First-principles data

1. rhombohedral K4 Mn1 Te8 Y3 [R-3m]: r²SCAN+rVV10 volume 34.0 Å³ per atom
2. Sc2Ru2In [Immm]: r2SCAN nearest neighbours (Ru–Ru) 2.39 Å, nearest neighbours (Sc–Ru) 2.72 Å, nearest neighbours (Ru–In) 2.73 Å
3. tetragonal In1 Pd1 Ti1 Zr1 [P4mm]: r2SCAN log moment slope with log volume 1.68, hydrostatic bulk modulus 112 GPa
4. monoclinic Mo1 Na2 O6 Re1 [P21/c]: r2SCAN Curie Weiss temperature -459 K
5. hexagonal Sb2 Sc6 Zn1 [P-62m]: r2SCAN magnetisation 0.35 T, spin polarisation at Fermi level 47 %
6. monoclinic Cl8 Rb1 Tl2 U1 [P2/m]: r²SCAN+rVV10 field gradient Vzz (Rb) -4.26 ×10²¹ V/m², field gradient's asymmetry (Rb) 0.06, quadrupole coupling size (Rb) 13.7 MHz, highest NQR line (Rb) 6.88 MHz, field gradient Vzz (Tl) 20.7 ×10²¹ V/m², field gradient's asymmetry (Tl) 0.62
7. paramontroseite VO2: HSE06 electron mass in the lightest direction 0.70 m_e, electron mass in the heaviest direction 1.8 m_e, electron density of states mass 0.65 m_e, effective density of conduction states at 300 K 1.3e+19 per cm³, hole mass 0.90 m_e, hole mass in the lightest direction 0.40 m_e
8. Gd4PdCd [F-43m]: r2SCAN net moment 0.02 μB per atom